Calculated properties

## the gas-phase reaction W(PF3)3 → W(PF3)2 + PF3
a collision-limit estimate on ωB97M(2)//PBE0-D3(BJ) results
remark: not checked against measurements
upper-bound log10 k(p→∞) at 200 °C, with k in s⁻¹: -11.3
upper-bound log10 k(p→∞) at 300 °C, with k in s⁻¹: -5.7
upper-bound log10 k(p→∞) at 400 °C, with k in s⁻¹: -1.8